W₃TaS₂Se₆ (#187), P(Se) (site 1 of 3), 1 of 18 replaced / rev-vdW-DF2 / density of states within about 0.4 eV of the Fermi level 0.183 states/eV per atom
PdAg5Sn2 (P3m1), neutral Sn interstitial, 32-atom cell / DFT-PBEsol (remark: doubtful: the cell, or its vacuum, may be too small for this result) / density of states within about 0.4 eV of the Fermi level 0.333 states/eV per atom
ordered Si₀.₅Ge₀.₂₅Sn₀.₂₅ (#24), neutral V(Ge), 32-atom host supercell / DFT-PBEsol / mean outward shift of the defect site's first shell of neighbours -0.415 Å / largest shift of a host atom 1.088 Å
PdCl₂, ultrathin sheet / HISS / ionization potential 8.36 eV